First-principles data

We ran PBEsol + Landauer transport on S at the Σ3 (112)[1-10] symmetric tilt grain boundary (coherent twin) in bcc Mo (substituting for Mo, 8.22 solute atoms per nm²) (remark: the same calculation in r2SCAN missed its lab check on pure metals' clean boundaries; the solute changed the boundary's structure; may not be converged) and found that its Δγ_GB (specific resistance change from the clean GB) is 0.546 fΩ m², its area-normalized resistance is 1.19 fΩ m², its mean electron reflection probability is 59.7 % and its area-normalized Landauer conductance is 0.4999 ×10¹⁵ S/m². When Al substituting for Ru at the asymmetric 35.4° grain boundary (1 -4 1)/(-11 -4 5) (Σ27) in CsCl-type RuAl (lowest arrangement found, 3.53 antisite atoms per nm²) is calculated with LAK + Landauer transport (remark: the same calculation in r2SCAN missed its lab check on pure metals' clean boundaries; includes any change in the boundary's own structure), the Δγ_GB (specific resistance change from the clean GB) is 0.131 fΩ m². We ran PBEsol + Landauer transport on F at the Σ9 (221)[1-10] symmetric tilt grain boundary in fcc Cu (substituting for Cu, 5.21 solute atoms per nm²) (remark: the same calculation in r2SCAN missed its lab check on pure metals' clean boundaries; the solute changed the boundary's structure) and found that its Δγ_GB (specific resistance change from the clean GB) is 0.5 fΩ m², its area-normalized resistance is 0.746 fΩ m², its mean electron reflection probability is 46.0 % and its area-normalized Landauer conductance is 0.6166 ×10¹⁵ S/m². We ran r2SCAN + Landauer transport on P at the (11-23)[1-100] symmetric tilt grain boundary in hcp Ru (substituting for Ru, 3.63 solute atoms per nm²) (remark: this method missed its lab check on pure metals' clean boundaries; the solute changed the boundary's structure; may not be converged) and found that its Δγ_GB (specific resistance change from the clean GB) is 0.21 fΩ m², its area-normalized resistance is 0.860 fΩ m², its mean electron reflection probability is 59.9 % and its area-normalized Landauer conductance is 0.6973 ×10¹⁵ S/m². We ran PBEsol + SOC + Landauer transport on fluorine at a Σ5 coincidence-site-lattice symmetric tilt boundary in fcc Ir, (210) plane and [001] tilt axis (substituting for Ir, 6.05 solute atoms per nm²) (remark: the same calculation in r2SCAN missed its lab check on pure metals' clean boundaries; the solute changed the boundary's structure) and found that its Δγ_GB (specific resistance change from the clean GB) is 0.282 fΩ m², its area-normalized resistance is 0.781 fΩ m², its mean electron reflection probability is 60.4 % and its area-normalized Landauer conductance is 0.7740 ×10¹⁵ S/m². When substitutional Ni on the Al site at the Σ7(321)[-111] symmetric tilt grain boundary in CsCl-type NiAl (1.09 solute atoms per nm²) is calculated with LAK + Landauer transport (remark: the same calculation in r2SCAN missed its lab check on pure metals' clean boundaries; may not be converged; the boundary changed form in its last relaxation), the Δγ_GB (specific resistance change from the clean GB) is 0.041 fΩ m², the area-normalized resistance is 0.832 fΩ m², the mean electron reflection probability is 46.5 % and the area-normalized Landauer conductance is 0.5583 ×10¹⁵ S/m². When the F-doped Σ3 (112)[1-10] symmetric tilt grain boundary of fcc Rh (substituting for Rh, 1.41 solute atoms per nm²) is calculated with PBEsol + Landauer transport (remark: the same calculation in r2SCAN missed its lab check on pure metals' clean boundaries; may not be converged), the Δγ_GB (specific resistance change from the clean GB) is 0.057 fΩ m², the area-normalized resistance is 0.443 fΩ m², the mean electron reflection probability is 50.4 % and the area-normalized Landauer conductance is 1.139 ×10¹⁵ S/m². We ran r2SCAN + Landauer transport on Al substituting for Cu at the (112)[1-10] symmetric tilt grain boundary in θ-CuAl2 (1.21 solute atoms per nm²) (remark: this method missed its lab check on pure metals' clean boundaries; may include another fault beside the boundary; a lower structure may exist; may not be converged) and found that its Δγ_GB (specific resistance change from the clean GB) is 0.021 fΩ m², its area-normalized resistance is 0.609 fΩ m², its mean electron reflection probability is 37.7 % and its area-normalized Landauer conductance is 0.6195 ×10¹⁵ S/m².